Computed values

According to optB88-vdW//r2SCAN+rVV10, TaCl5 adsorbed on a full inhibitor layer of aniline (bound by aniline → C6H6N* + ½ H2; 1.9 per nm²) on Ru (0001), bare (1.57 nm² cell) (remark: not checked against measurements; the inhibitors move aside, over an unknown barrier) has an adsorption energy for molecular (undissociated) adsorption, negative if favorable of -2.36 eV.
At the HSE06 on r2SCAN geometries level, an O atom (bonded to 1 In, 1 Ga and 1 Zn; 2.97 Å from the defect) at an O vacancy (charge +2; the missing O was bonded to 2 In, 1 Ga and 1 Zn; nearest metals In at 2.3 Å, Zn at 2.4 Å, In at 2.4 Å, Ga at 2.7 Å and Zn at 3.2 Å) in amorphous InGaZnO₄ cooled from the melt at 3 K/ps (remark: such values missed their lab check; a learned potential made the glass) shows a ¹⁷O quadrupolar coupling constant C_Q of 5.33 MHz.
At the r2SCAN+rVV10 level, the etch step (*O)3Si(CF3) + HF(g) → (*O)3SiF + CHF3(g) (HF replacing CF3) on SiO₂(101) surface in the α-cristobalite phase with a silanol number of 4.9 OH/nm² (single silanols) (1.63 nm² cell) shows a calculated electronic band gap of the thin slab prior to the step, with surface states included of 6.75 eV, a calculated E_gap (thin slab, incl. surface states, TS) of 6.20 eV and a calculated gap between the highest occupied and lowest unoccupied levels of the thin slab, surface states included, after the step and loss of any gaseous product of 6.69 eV.
At the r2SCAN-D4//ωB97X-D3(BJ) level, an intermediate of the gas-phase ligand exchange Al(N(CH3)2)3 + BH3 → AlH(N(CH3)2)2 + BH2N(CH3)2 (singlet, with both the old and the new bonds) (remark: not checked against measurements) shows a relative enthalpy at 298 K (vs. separated reactants) of -187.8 kJ mol⁻¹.